First-principles data

## clean (111) surface of copper, tricarbonyl(1,3-cyclohexadiene)ruthenium adsorbed, 0.88 nm² supercell
transition-state theory on optB88-vdW//r2SCAN+rVV10 results
remark: not checked against measurements; a lower, reacted state exists
Arrhenius desorption activation energy of the intact molecule at 250 °C: 0.61 eV
log10(k_des/s⁻¹) for molecular desorption at 150 °C: 11.1
log10(k_des/s⁻¹) for molecular desorption at 250 °C: 12.5

## cation-anion co-doped m-HfO2 (P21/c), Nb on 12.5% of cation sites, N on 6.25% of anion sites, zero pressure, one Hf28Nb4O60N4 SQS
r2SCAN meta-GGA results
direction-averaged clamped-strain static permittivity: 20.0
smallest principal component of the clamped static dielectric tensor: 15.9
median principal value of the static relative permittivity tensor, constant strain: 21.5
largest principal static dielectric constant at fixed strain: 22.8

## amorphous Ga-Zn-O with Ga:Zn = 1:2, Ga atom (neighbours O at 1.87, 1.93, 1.97, 2.00 and 2.02 Å; nearest metal Ga at 2.80 Å; 5.02 Å from the defect) at an O vacancy (charge +1; the missing O was bonded to 4 Zn; nearest metals Zn at 1.7 Å, Zn at 1.7 Å, Zn at 2.2 Å, Zn at 3.2 Å and Zn at 3.3 Å)
HSE06 on r2SCAN geometries results
remark: not checked against measurements; a learned potential made the glass; the structure isn't a minimum in HSE06; this method's Ga and In couplings were 30 to 70% too small in two measured radicals; the isotropic part lacks core polarization; this form is never the stable one in HSE06
isotropic hyperfine parameter for ⁶⁹Ga: 43.0 MHz
⁶⁹Ga hyperfine tensor eigenvalue closest to zero: 40.7 MHz
gallium-69 principal hyperfine parameter A of intermediate magnitude: 41.0 MHz
principal ⁶⁹Ga HFCC (largest in magnitude): 47.3 MHz

## HfZrO4 in P21, Si on Zr's site, an ordered alloy, with the pure elements as reservoirs
r2SCAN with HSE06 band edges results
remark: not checked against measurements
defect formation enthalpy with the Fermi energy at midgap: 4.65 eV
q minimizing the formation energy E_f(q) at EF = Eg/2 above the VBM: 0.00 e

## isolated Ru adatom on Ru(0001) with 0.25 ML of Ni substituted into the surface layer
r2SCAN+rVV10 results
remark: the added element's arrangement is assumed
nearest Ni neighbor distance in the transition-state geometry of the most favorable hop: 2.32 Å
height above the topmost atom of the clean surface at the saddle point of the lowest-barrier hop: 1.74 Å
Bader charge at the transition state of the lowest-barrier hop: 0.03 e
adatom spin moment magnitude (Hirshfeld) at the lowest-barrier hopping saddle point: 2.13 Bohr magnetons

## rutile titania in P42/mnm, Cu in an interstitial position, dopant-favourable growth limit, μ_Cu − μ_Cu(elemental) = 0 eV
r2SCAN with HSE06 band edges + a polaron self-interaction correction results
remark: a lower state may be missing; not checked against measurements
formation energy E_f of the defect with charge 0 for a Fermi level at the top of the valence band: 2.65 eV

## monoclinic HfO2 in P21/c, Cr on Hf's site, charge +2, spin 1, about C1 symmetry
HSE06 hybrid DFT results
remark: a lower, rearranged state exists
total net spin on chromium atoms: 1.17 electrons
total net spin on hafnium atoms: -0.01 electrons
total net spin on oxygen atoms: 0.84 electrons

## clean TiN(100) slab, Cl atom (bonded to Ti of the surface) of reacted ClF3 (split into Cl (on Ti) and 3 × F (on Ti)), 0.86 nm⁻² coverage
r2SCAN+rVV10 results
remark: other products may be lower
adsorbate–substrate bond distance d(Cl–Ti): 2.29 Å
Δz above the uppermost heavy atom of the adsorbate-free surface: 2.4 Å

## clean (001) surface of monoclinic WO3, ordered monolayer of the carboxylic acid C5H10O2 (R-COOH → RCOO* + H*, R = butyl, H* on a surface anion), packing density 1.84 molecules/nm², 1 per supercell
optB88-vdW on rev-vdW-DF2 geometries results
remark: not checked against measurements; protons moved, so the layer isn't quite the equation's product
grafting energy per molecule from the vapour onto the ungrafted surface (favourable when negative): -1.80 eV

## Cu atom dissolved interstitially in amorphous TiSi2O6, net charge +1, mean of the cells
r2SCAN+rVV10 on r2SCAN geometries results
remark: not checked against measurements; a learned potential made the glass
migration energy barrier to a distance of 10 Å, referenced to the lowest site: 0.90 eV

## amorphous In-Ga-Zn-O (In:Ga:Zn = 2:2:1), O atom (bonded to 1 In, 1 Ga and 1 Zn at 1.84 to 2.05 Å) (the higher in coupling of 2 such), pristine, quenched model 6
HSE06 on r2SCAN geometries results
remark: such values missed their lab check; a learned potential made the glass
¹⁷O quadrupolar coupling constant C_Q: 5.66 MHz

## YAl3N4 in Cm, Fe on the Y site, alloy with ordered site occupancies
DD-RSH-CAM results
remark: this method missed its lab check on levels
ZPL position for electron capture by a center of charge +1: 3.47 eV
dFC (electron capture, initial charge state +1): 0.69 eV
mean energy of the phonons coupled to electron capture by a center of charge +1: 71 meV
lower bound on the Huang–Rhys factor S for electron capture in charge state +1: 9.6
classical electron capture barrier for charge state +1: 2.82 eV
emission peak energy for radiative electron capture in charge state +1: 2.79 eV

## gas-phase reaction GeH3Cl → GeH2 + HCl
transition-state theory on CCSD(T)//PBE0-D3(BJ) results
remark: not checked against measurements
log10 of the high-pressure-limit rate constant in s⁻¹ at 200 °C: -11.2
log10 of the high-pressure-limit rate constant in s⁻¹ at 300 °C: -6.7
log10 of the high-pressure-limit rate constant in s⁻¹ at 400 °C: -3.6

## gas-phase reaction W(OEt)6 → W(OEt)5 + OEt
r2SCAN-D4//PBE0-D3(BJ) results
remark: not checked against measurements
bond strength as the dissociation enthalpy at T = 298 K: 324.8 kJ/mol

## amorphous In-Ga-Zn oxide (In:Ga:Zn = 4:2:3), In atom (bonded to 6 O; 2.58 Å from the defect) at an O vacancy holding two H (charge +2; as one H on metal and a hydroxyl; the missing O was bonded to 3 In and 1 Zn; nearest metals In at 2.0 Å, Zn at 2.1 Å, In at 2.3 Å, In at 2.7 Å and Ga at 3.1 Å)
HSE06 on r2SCAN geometries results
remark: such values missed their lab check, which had only other elements; a learned potential made the glass
QCC C_Q for In-115: 284 MHz

## low quartz (silicon dioxide), pair made of Ge on the Si site and H in an interstitial position, charge +1, C1 symmetry, local vibrational mode: the 2nd highest of 2, a bend or wag of H across its bond to O
r2SCAN meta-GGA results
remark: less sure, as it changed much in a smaller cell; may lie within the host's longitudinal optical band
harmonic vibrational wavenumber: 1283 cm^-1
harmonic vibrational frequency with ¹⁸O substituted for ¹⁶O at an O site 0.99 Å from the defect H atom: 1277 cm^-1

## interstitial F in loosely packed, low-density amorphous InGaZnO4 (4.75 g/cm³), fluoride site at q = -1, F–Zn bond lengths 2.00 and 2.07 Å, Fermi level at the CBM, referenced to ½F2
r2SCAN meta-GGA results
remark: a learned potential made the glass; not checked against measurements; one site in one model
energy required to form the defect in charge state -1: -3.34 eV

## a fault with a vector of about [0.56 -0.63 0.5], which began as the Al-rich antiphase boundary on (2 1 0) with displacement vector 1/2[1 -1 1] in CsCl-type NiAl
r2SCAN meta-GGA results
remark: it slid to another displacement vector as it relaxed
excess volume per area (against the perfect crystal with as many atoms): 0.33 Å
d_min(Al-Al): 2.75 Å
smallest distance between an aluminum atom and any nickel atom: 2.44 Å
d_min(Ni-Ni): 2.60 Å

## amorphous In-Ga-O with In:Ga = 1:1, Ga atom (bonded to 4 O at 1.83 to 1.89 Å), pristine, quenched model 4
LAK on r2SCAN geometries results
remark: such values missed their lab check; a learned potential made the glass
C_Q (e²qQ/h) of ⁷¹Ga: -19.1 MHz

## gas-phase reaction MoOCl4 + cyclo[CH2SiH2CH2SiH2] → MoO(CH2SiH2CH2SiH2Cl)Cl3, second reactant: a molecular model of a carbosilane ring of two Si; surface modeled: a low-k organosilicate
ωB97X-D3(BJ) results
Mo–Cl bond distance (reacting bond, first reactant): 2.27 Å
Mayer bond order (MBO) of the reactive Mo–Cl bond in the first reactant: 1.09
Hirshfeld partial charge on the Mo atom of the first reactant: 0.82 e
reacting Si-C bond distance in reactant 2: 1.89 Å
BO_Mayer(Si–C) of the reacting bond in reactant 2: 1.03
Hirshfeld partial charge on Si at the reaction site of the second reactant: 0.34 e

## dissociation AlI* → Al* + I* on Al/Rh-terminated RhAl(110)
rev-vdW-DF2 results
remark: this method missed its lab check
transition-state energy relative to the adsorbed reactant: 0.44 eV
transition-state energy referenced to the vapour-phase reactant: -2.66 eV

## EI fragmentation GeH(OH)2 + e⁻ → [OH]⁺ + GeH(OH) + 2e⁻ (gas phase)
B2GP-PLYP-D3(BJ)//ωB97X-D3(BJ) results
remark: not checked against measurements
thermodynamic threshold energy at 0 K: 15.69 eV

## amorphous Ga-Zn-O with Ga:Zn = 1:1, O atom (bonded to 2 Ga and 2 Zn; to 2 Ga and 1 Zn without the defect; 2.77 Å from the defect) at interstitial H (charge -1; as a hydroxyl; nearest metals Ga at 2.4 Å, Zn at 2.4 Å, Ga at 2.7 Å, Ga at 2.8 Å and Ga at 2.8 Å)
r2SCAN meta-GGA results
remark: such values missed their lab check; a learned potential made the glass; metals trap two of the electrons, and in HSE06 such forms are almost never as stable as charge +1; includes a lasting rearrangement of the glass
¹⁷O quadrupolar coupling constant C_Q: 2.74 MHz
η (EFG): 0.85

## O vacancy near the interface between monoclinic HfO2(001) and amorphous SiO2, HfO2 on top, at a depth of 0.6 Å in amorphous SiO2 from interface 2, with 1 Hf and 1 Si nearest neighbors
HSE06 hybrid DFT results
remark: one site in one model; a metastable level; not converged with the cell's size; this method missed its lab check; includes rebonding
unrelaxed (vertical) level for charge +1→+2, measured up from the VBM of monoclinic HfO2: 0.50 eV
Franck-Condon relaxation energy in charge state +2 after the vertical transition from +1: 3.54 eV
configuration-coordinate difference ΔQ between the +2 and +1 charge states: 12.6 amu^½ Å